Computed values

[HSE06-D3(BJ) on r²SCAN+rVV10 geometries] bilayer of α-In2Se3-type Ga2Se3 (fourfold side down) midway between AbBcA BaAcB and AbBcA CbBaC stacking, sites lettered from the bottom, anions in capitals (remark: not checked against measurements; sensitive to the layer spacing, which this method didn't relax): energy relative to AbBcA BaAcB stacking = 22.33 meV per unit cell
[r²SCAN+rVV10] bilayer of α-In2Se3-type In2S3 (fourfold side down) with its upper layer shifted 5/12 of the cell's long diagonal from AbBcA AcCbA stacking, sites lettered from the bottom, anions in capitals, AbBcA BaAcB is at 1/3 (remark: not checked against measurements; rough, as the gap is nearly or fully closed; a layer's own planes slip at some shifts, so it may keep its form only by symmetry): energy relative to AbBcA BaAcB stacking = 10.26 meV per unit cell, vertical separation between the closest atomic planes of neighboring layers = 3.060 Å, electrostatic potential jump from the vacuum below to the vacuum above = -3169.6 mV
[r²SCAN+rVV10] bilayer of α-In2Se3-type Ga2S3 (fourfold side down) with its upper layer shifted 5/12 of the cell's long diagonal from AbBcA AcCbA stacking, sites lettered from the bottom, anions in capitals, AbBcA BaAcB is at 1/3 (remark: not checked against measurements): energy relative to AbBcA BaAcB stacking = 7.79 meV per unit cell, vertical separation between the closest atomic planes of neighboring layers = 3.216 Å, electrostatic potential jump from the vacuum below to the vacuum above = -3136.6 mV
[r²SCAN+rVV10] a bilayer of α-In2Se3 (fourfold side down) midway between AbBcA BaAcB and AbBcA CbBaC stacking, sites lettered from the bottom, anions in capitals (remark: not checked against measurements; rough, as the gap is nearly or fully closed; a layer's own planes slip at some shifts, so it may keep its form only by symmetry): energy relative to AbBcA BaAcB stacking = 20.81 meV per unit cell, vertical separation between the closest atomic planes of neighboring layers = 3.245 Å, electrostatic potential jump from the vacuum below to the vacuum above = -2494.3 mV